Simulation summary

Task: estimate the rev-vdW-DF2 result for the reaction Zr(CH3)2Cp2* → Zr(CH3)2(Cp)* + (Cp)* on Al-terminated D023-ZrAl3(110) (remark: the barrier may be far too high, as the path may not begin at the reactant's lowest pose; the saddle is mainly another motion than the bond's breaking).
Answer: Zr-C separation at the saddle point for the dissociating bond 2.41 Å, magnitude of the imaginary frequency at the transition state in the rigid-slab approximation 84 cm-1, net Bader charge of the adsorbate at the transition state -0.78 e and ZPE difference between transition state and initial state -0.07 eV